Computed values

[r2SCAN+rVV10] bare (111) face of copper, reaction [C5H9O2]* + HfCp(NMe2)3 → NMe2* + [C5H9O2]Hf(C5H5)(NMe2)2* (HfCp(NMe2)3 = (cyclopentadienyl)tris(dimethylamido)hafnium) at a full inhibitor layer of pivalic acid (bound by tBuCOOH → C5H9O2* + ½ H2; 3.4 per nm²), less one molecule per cell,, simulation cell cross-section 1.48 nm²: length of the reacting Hf–O bond in the transition-state structure = 2.08 angstrom, length of the reacting Hf–N bond in the transition-state structure = 3.42 angstrom, length of the reacting N–Cu bond in the transition-state structure = 1.94 angstrom